First-principles data

Cu₂CaSiSe₄ (space group No. 121) by DFT-PBEsol -> K0 56 GPa
Ga₅NP₄ (space group No. 82) by GFN1-xTB (tight binding) -> elastic stiffness c44 51.45 GPa, νH 0.262, Vickers hardness (empirical model) 6.106 GPa, longitudinal acoustic velocity (polycrystalline average) 5.620 km s⁻¹, vt (polycrystal) 3.194 km s⁻¹, elastic-constant Debye temperature TD 387.0 K
Hf₃ZrSn₂ (space group No. 115) by DFT (LDA) -> D(E) averaged from about 0.2 eV below to about 0.2 eV above EF 0.723 states/eV per atom
Mg₂ScPd₃ (space group No. 123), +3% uniaxial deformation along [110] by DFT-PBEsol -> average volume per atom 16 Å3/atom
Sc3Zr3Ru3CuPt2 (space group Imm2) by DFT-PBEsol -> formation energy from the elements -0.7 eV per atom
ZrNiGe (space group P-62m) by DFT-PBEsol -> K0 165 GPa
Cs₂HgSe (space group No. 225) by DFT-PBEsol -> average volume per atom 37 Å3/atom
BiYO₃ (space group No. 148) by HSE06+D3(BJ) (remark: without LO-TO splitting) -> maximum zone-center phonon frequency (no LO-TO splitting) 592 cm^-1
GaAl₃AsSb₃ (space group No. 156) by DFT-r2SCAN -> cell length a 4.271 angstrom, unit-cell parameter c 14.08 angstrom, volumetric mass density 4.411 g/cm³, mean nearest-neighbor separation 2.592 angstrom
LaPt5P (space group P4/mmm) by r2SCAN+SOC -> average volume per atom 17 Å3/atom
Sc₂AuCu (space group No. 225) by vdW-DF-cx -> average volume per atom 18 Å3/atom
dicopper tin trisulfide (space group No. 44) by DFT-r2SCAN -> d_max from Cu to its first coordination shell 2.329 angstrom
Mg₂YPd₃ (space group No. 123) by HSE12s -> D(E) averaged from about 0.2 eV below to about 0.2 eV above EF 0.360 states/eV per atom
Ti4C3N (space group Pm-3m) by DFT-HSE06 -> K0 288 GPa
HgAl₄Sb₄S (space group No. 160) by DFT-PBEsol (remark: doubtful: the gap is so narrow that the bands may be inverted) -> electron effective mass 0.08 m0
BaLaIr (space group P3m1) by DFT-r2SCAN -> electrical resistivity at 300 K 36 micro-ohm cm